First-principles data

According to LAK on r2SCAN geometries, an O atom (bonded to 1 In, 1 Ga and 1 Zn at 1.83 to 2.06 Å) in a-InGaZnO4 (cooling rate 3 K/ps) (defect-free, melt-quenched sample 3) (remark: such values missed their lab check; a learned potential made the glass) has a C_Q(¹⁷O) of 4.42 MHz.